Computed values

Formula & Case & Theory & Remark & Morse estimate of the anharmonic vibrational wave number [cm⁻¹] \\
\hline
α-cristobalite SiO$_2$(101) surface with 4.9 single silanol groups per nm² & band of the O-H stretch of hydrogen-bonded OH bonded to Hf and Si (one mode per cell) at the reacting site before the step O-HfI3* + NH3 → O-HfI2(NH2)* + HI (earlier: HfI4 binds at O-H and loses I as HI), 1.6 nm² surface cell & r²SCAN+rVV10 & such values missed their lab check in r2SCAN+rVV10; rough for a hydrogen-bonded group & 3273 \\